Simulation summary

Q: What does r²SCAN give for trigonal CuTa2S4 [P3m1, #156]?
A: The shear modulus G is 32 GPa and the Young's modulus E is 81 GPa.

Task: estimate the r2SCAN+U result for triclinic Li4Ni3Mn3O12 [P-1, #2].
Answer: shear modulus G 64 GPa and Young's modulus E 161 GPa

Task: estimate the r²SCAN result for monoclinic MgB12C2 [Pm, #6].
Answer: shear modulus G 184 GPa and Young's modulus E 425 GPa

Task: estimate the r²SCAN result for monoclinic Mo2CuP [C2/m, #12].
Answer: shear modulus G 82 GPa and Young's modulus E 221 GPa

Task: estimate the r2SCAN+rVV10 result for orthorhombic AuSO4 [Pbca, #61].
Answer: shear modulus G 12 GPa and Young's modulus E 31 GPa

Task: estimate the r²SCAN result for cubic MoCr2 [Fd-3m, #227].
Answer: shear modulus G 60 GPa and Young's modulus E 168 GPa

Q: What does r²SCAN give for orthorhombic Ag3SbS3 [P212121, #19]?
A: The shear modulus G is 8 GPa and the Young's modulus E is 21 GPa.

Q: What does r²SCAN give for rhombohedral Sc3Rh4Ga [R-3m, #166]?
A: The shear modulus G is 70 GPa and the Young's modulus E is 183 GPa.

Task: estimate the r2SCAN+rVV10 result for beta-pyrochlore CsOs2O6.
Answer: shear modulus G 89 GPa and Young's modulus E 222 GPa

Q: What does r²SCAN give for Hf3TaC4 [R-3m]?
A: The shear modulus G is 213 GPa and the Young's modulus E is 504 GPa.

Q: What does r²SCAN give for tetragonal CaYPt4Si4 [P4mm, #99]?
A: The shear modulus G is 32 GPa and the Young's modulus E is 89 GPa.

Q: What does r²SCAN give for SnB4O7 [Pmn21]?
A: The shear modulus G is 126 GPa and the Young's modulus E is 293 GPa.

Task: estimate the r2SCAN+rVV10 result for AgCuIn2Sn2S8 [C2221].
Answer: shear modulus G 28 GPa and Young's modulus E 75 GPa

Task: estimate the r2SCAN+rVV10 result for monoclinic Cu2In2SeS3 [C2, #5].
Answer: shear modulus G 26 GPa and Young's modulus E 69 GPa

Task: estimate the r2SCAN+U result for tetragonal Sr15CaCu8Ir8O48 [I-4, #82].
Answer: shear modulus G 53 GPa and Young's modulus E 140 GPa

Task: estimate the r²SCAN result for orthorhombic Sc2MgIr3 [Cmmm, #65].
Answer: shear modulus G 83 GPa and Young's modulus E 215 GPa

Task: estimate the r²SCAN result for alpha-MgSO4.
Answer: shear modulus G 56 GPa and Young's modulus E 134 GPa

Q: What does r²SCAN give for triclinic FeZr11Sn4O32 [P1, #1]?
A: The shear modulus G is 82 GPa and the Young's modulus E is 216 GPa.

Q: What does r²SCAN give for PdAl3 [P21/m]?
A: The shear modulus G is 41 GPa and the Young's modulus E is 109 GPa.

Q: What does r²SCAN give for rhombohedral Th2Ni7 [R-3m, #166]?
A: The shear modulus G is 58 GPa and the Young's modulus E is 156 GPa.

Task: estimate the r²SCAN result for orthorhombic La4PdSi3 [Pmm2, #25].
Answer: shear modulus G 26 GPa and Young's modulus E 68 GPa

Q: What does r2SCAN+rVV10 give for tetragonal NbRu2Pt [P4/mmm, #123]?
A: The shear modulus G is 176 GPa and the Young's modulus E is 441 GPa.

Task: estimate the r²SCAN result for orthorhombic Ti11Co4Ga9 [Cmmm, #65].
Answer: shear modulus G 68 GPa and Young's modulus E 175 GPa

Q: What does r²SCAN give for full-Heusler ScCo2Ge?
A: The shear modulus G is 88 GPa and the Young's modulus E is 220 GPa.

Task: estimate the r²SCAN result for monoclinic NaSbS2 [C2/c, #15].
Answer: shear modulus G 16 GPa and Young's modulus E 40 GPa

Task: estimate the r²SCAN result for CoNiB [Fmmm].
Answer: shear modulus G 124 GPa and Young's modulus E 323 GPa

Task: estimate the r2SCAN+rVV10 result for trigonal CrTeCl [P3m1, #156].
Answer: shear modulus G 16 GPa and Young's modulus E 40 GPa

Q: What does r2SCAN+rVV10 give for Y5SiTe5 [C2/m]?
A: The shear modulus G is 35 GPa and the Young's modulus E is 87 GPa.

Task: estimate the r²SCAN result for chalcopyrite AgGaSe2 [I-42d, #122].
Answer: shear modulus G 17.3 GPa and Young's modulus E 47.1 GPa

Task: estimate the r²SCAN result for Zr4Fe2N [Fd-3m].
Answer: shear modulus G 70 GPa and Young's modulus E 178 GPa

Task: estimate the r²SCAN result for Hf15WO32 [P1].
Answer: shear modulus G 119 GPa and Young's modulus E 304 GPa

Q: What does r2SCAN+rVV10 give for orthorhombic PdGeSb [Pbca, #61]?
A: The shear modulus G is 55 GPa and the Young's modulus E is 140 GPa.